tetragonal NiMg3O4 (P4/mmm) by r²SCAN+U → density 4.38 g/cm3, decomposition energy (negative if stable) 6 meV/atom